formula, symmetry, functional, volume [Å³/atom]
Na2CdGeS4, I-42m, AM05, 25
Au2Ag3, R-3m, MS-PBEl, 17